First-principles data

r2SCAN predicts that WSi₂ (C11b), (114)[11̄0] symmetric tilt GB, Al on W site (substituted for the most compressed W atom, one solute atom per 0.82 nm² of grain boundary) (remark: not checked against measurements) has a segregation energy relative to a substitutional site in bulk WSi₂ (negative = favorable segregation) of -0.39 eV. r2SCAN gives Co substituting for Si at the coincidence interface of tetragonal WSi2(110) with Ti-terminated TiN(111) (substituting on the most open Si site, one solute atom per 0.71 nm², matched at 4:9 surface cells, rotated by 0.2°, TiN strained by 1.2% and 0.4%) (remark: not checked against measurements; an idealized interface, with no sites tried inside the TiN; may not be fully relaxed) a segregation energy relative to a substitutional site in bulk WSi₂ (negative = favorable segregation) of -0.64 eV.